{"compound": "trigonal AuZnGa", "space_group": "P31m", "system": "In-for-Au substitution (next to 6 Ga and 3 Zn), 1 of 9 replaced", "method": "PBEsol", "density of states within about 0.4 eV of the Fermi level [states/eV per atom]": 0.315}